When rutile HfO2 is calculated with PBE, the density is 9.041 g/cm^3, the average nearest-neighbour interatomic distance is 2.106 angstrom, the cell length a is 4.885 angstrom, the cell parameter along the c axis is 3.241 angstrom and the d_min(Hf–any atom) is 2.106 angstrom. Experiment gives HfO2 (phase not stated) a density of 10.2 g/cm³.
When cubic NbMn2Al (Fm-3m, no. 225) (+0.5% biaxial strain in the (001) plane) is calculated with PBE, the density is 7.036 g/cm^3, the average nearest-neighbour interatomic distance is 2.602 angstrom, the distance from niobium to the closest atom in its first coordination shell is 2.602 angstrom, the first-shell Nb bond distance (max.) is 2.602 angstrom and the perpendicular strain ε_⊥ along the (001) normal is -0.468 %.